Simulation summary

GGA-PBEsol gives a (100)-oriented ordered In₀.₈Al₀.₂P₀.₈Sb₀.₂ surface [#82] (4.7 Å thin film) a workfunction of 4.3 eV.
GGA-PBE predicts that a (112̄0)-oriented surface of BaHfN₂ (barium hafnium nitride) [#160] (3.6 Å thin film) has an electron affinity χ of 2.1 eV.
WC predicts that Ni₃Te₂ (nickel telluride) [#11] has an electronic DOS in a window of about ±0.2 eV centered on the Fermi energy of 0.888 states/eV per atom.
GGA-PBEsol predicts that a (010)-oriented PbSO₃ surface [#11] (8.0 Å thin film) has an ionization potential (IP) of 6.0 eV.
GGA-PBE predicts that B₆N₃AsP₂ [#157] has a crystallographic density D_x of 3.675 g/cm^3, a ⟨d_NN⟩ of 1.711 Å, a unit cell dimension a of 5.081 Å, a cell parameter along the c axis of 4.926 Å, a mean nearest-neighbour (NN) distance of phosphorus for a coordination number of 4 of 1.887 Å and a mean nearest-neighbour (NN) distance of arsenic for a coordination number of 4 of 1.973 Å.
GGA-PBEsol predicts that the (11-20) surface of Y3AlN4 [R-3m] (8.3 Å film) has an E_surf of 2.1 J/m².
r²SCAN gives a (010) surface slab of intermetallic NiTi (ca. 10 Å thick, outermost nickel exchanged for platinum) a calculated band-gap energy of 0.0 eV.
PW91 gives Zn substituting for Pt (site 1 of 3) in Pt3Al [P4/mbm] (8.33% Zn) an electronic DOS in a window of about ±0.4 eV centered on the Fermi energy of 0.372 states/eV per atom.